DFT results

Crystal  Space group  System  Functional  Remark  Net moment [μB per atom]
NaGdO2  I41/amd  -  PBE  -  1.75
HfTiCrN3  Imm2  (010) surface plane, 4.3 Å thick film  r²SCAN  -  0.52
CaMn2P2  P-3m1  -  PBEsol  -  0.67
Fe2As  P4/nmm  (001) surface plane, 17.3 Å thick film  PBEsol  -  1.08
L10 PtCo  -  (110) surface plane, 9.4 Å thick film  PBEsol  -  1.16
Cu3Au-type Pt3Mn  -  (111) surface plane, 11.2 Å thick film  PBEsol  -  1.10
corundum V2O3  R-3c  (0001) surface, 9.5 Å film  PBEsol  -  0.55
CoTi  Pm-3m  (110) surface plane, 8.3 Å thick film  r²SCAN  doubtful  0.15
CoB  -  (010) film, thickness of about 11 Å, with substitution of the outermost B by Al  PBE  -  0.09
Al6NiCoRu4  Cmmm  (010) surface plane, 12.4 Å thick film  r²SCAN  -  0.06
epsilon-FeSi  P213  (001) surface, 8.8 Å film  LDA  -  0.25
AgCrTiS4  Imma  -  PBEsol  -  0.43
BaCuCoAs2  I-4m2  (100) surface, 8.3 Å film  PBE  -  0.17
Fe2NiO3  I4/mmm  -  PBE  -  1.43
Nb3Co3Ni5  Cm  -  PBEsol  -  0.00
B27 FeB  -  (010) surface plane, 8.8 Å thick film  RPBE  -  0.68